Calculated properties

r2SCAN gives LaSnSbO6 (space group P-31m) a conduction-band effective mass of 0.57 m₀.
PBEsol predicts that InAlGaP3 (space group Cm) (remark: doubtful) has a conduction-band effective mass of 0.23 m₀.
PBEsol gives AgGaSe2 (space group Pna21) a conduction-band effective mass of 0.05 m₀.
PBEsol predicts that Sr2CaBN3 (space group P4/mmm) has a conduction-band effective mass of 0.29 m₀.